Crystal & System & Theory & Remark & Result \\
\hline
amorphous InGaZnO4 cooled from the melt at 270 K/ps & O atom (of those within 4 Å) whose 1s level changes most at an O vacancy (charge +2) & r2SCAN with a full core hole & such values missed their lab check; a learned potential made the glass; some sites aren't minima in HSE06; some sites include a lasting rearrangement of the glass & centroid of the O K-edge absorption (over 528 to 548 eV, with 1 eV broadening, calibrated to ZnO's measured peak, mean over 16 sites) 538.57 eV; centroid of the O K-edge absorption (over 528 to 548 eV, with 1 eV broadening, calibrated to ZnO's measured peak, lowest of 16 sites) 538.10 eV; centroid of the O K-edge absorption (over 528 to 548 eV, with 1 eV broadening, calibrated to ZnO's measured peak, highest of 16 sites) 538.87 eV; scatter (1σ) of the centroid of the O K-edge absorption (over 16 sites) 0.23 eV; centroid of the O K-edge absorption (over 528 to 548 eV, with 1 eV broadening, calibrated to ZnO's measured peak, mean over the 3 sites where it's bonded to 1 In and 2 Ga) 538.50 eV; centroid of the O K-edge absorption (over 528 to 548 eV, with 1 eV broadening, calibrated to ZnO's measured peak, mean over the 4 sites where it's bonded to 1 In, 1 Ga and 2 Zn) 538.49 eV \\
SiO2(101) (α-cristobalite, single SiOH: 4.9 nm⁻²) & B atom (in BCl2; bonded to 2 Cl, and to O of the surface) of the adsorbed product of the step O-H* + BCl3 → O-BCl2* + HCl, adsorbed at a surface density of 0.61 × 10¹⁴ per cm² & r2SCAN ΔSCF on r2SCAN+rVV10 geometries & its lab check passed, but had no case like this; the product may have lower forms & core-level B 1s binding energy (from the vacuum level of the adsorbate-free surface, calibrated to one measured line) 199.26 eV \\
polar o-phase of HfO2 (Pca2₁) & film orientation (001), biaxial strain +2%, domain state: single, tensor axes: 1 = long axis, 3 = P direction from the fluorite reference & r2SCAN+rVV10 & not checked against measurements & elastic constant C11 285 GPa; elastic constant C22 392 GPa; elastic constant C33 372 GPa; elastic constant C23 113 GPa; elastic constant C13 76 GPa; elastic constant C12 88 GPa \\
thermal ALD of Ru on Ru(0001) from Ru(Me-amd)2(CO)2, then O3, then H2 & doses: 10 Pa for 2 s then 100 Pa for 10 s then 100 Pa for 10 s, with 5 s purges, Me-amd: N,N'-dimethylacetamidinate & a mean-field microkinetic model on RPBE//rev-vdW-DF2 (worse than guessing on published processes) & this model missed its lab check; the model has no sink for the precursor's carbon, so any that stays limits growth; no growth of Ru, with solid RuO2 favoured; that may be false, as this functional puts deposition too far uphill & net Ru growth per cycle (100 °C) 0.00 atoms/nm² \\